Q: What does r2SCAN+U give for ZnFe5O8 (No. 216)?
A: The largest local moment is 4.01 Bohr magnetons, the magnetic polarization J is 1.23 T and the magnetic energy difference ΔE = E_other − E_FM (lowest-energy other order) is -65 meV per magnetic atom.
In experiments on Zn0.5Fe2.5O4 (alloy, spinel, Fd-3m), the saturation moment per atom is 0.829 μB.

Q: What does r2SCAN+U give for ZrV2O4 (No. 91)?
A: The largest altermagnetic band splitting is 0.14 eV, the average AM spin splitting is 0.022 eV and the energy gain of the most stable altermagnetic configuration over the lowest non-altermagnetic one is 19.7 meV per magnetic atom.

Q: What does r2SCAN give for Ti7B10C2 (Immm)?
A: The volume is 8.7 Å^3/atom.

Task: estimate the PBEsol+DMFT at 600 K with J = 0.4 eV and a fixed double counting result for LaMn2P4 (No. 139) (j: 0.4, double counting: fixed, bands: pbesol, kelvin: 600).
Answer: relative DMFT spectral weight of the magnetic ions at the poorer gap edge (taken as 0 for no gap or a gap set by a wide band) 0.00 %